Simulation summary

Within HSE06 hybrid DFT, KIrO4 (I4_1/amd) is found to have a calculated energy band gap of 2.12 eV. La2NiO5 (Cm) was studied in r2SCAN+U (remark: the magnetic order is undecided), where its net magnetization equals 0.13 μB per atom. Within r2SCAN+rVV10, Cr3BS6 (R-3) is found to have a cell volume per atom of 16.9 Å3/atom. La2Mg3N4 (R-3m) was studied in r2SCAN meta-GGA, where its net magnetization equals 0.00 μB per atom. Within r2SCAN meta-GGA, Ga2RuO5 (P-1) is found to have a ΔEf of -1.66 eV atom⁻¹. Bi2Co2O5 (Pba2) was studied in r2SCAN+U+rVV10, where its ΔEf equals -1.23 eV atom⁻¹. ZnReCl6 (P-31c) was studied in HSE06 hybrid DFT, where its calculated energy band gap equals 2.82 eV. Within r2SCAN+U, MnVSiO4 (Pnma) is found to have a calculated density of 4.13 g/cc and an energy relative to the most stable decomposition products of -3 meV/atom.